monoclinic Hg5ZnS5Te in Cm by DFT (PBEsol) → lowest optical phonon frequency at Γ (imaginary shown as negative) -66.78 cm^-1
trigonal MgPb3Sn2Se6 in P3m1, [11-20], [1-100] shear strain component = +1.8% by HISS → calculated Eg (direct) 0.480 eV, E_strain 0.730 meV atom⁻¹, shear component of the stress tensor 0.492 GPa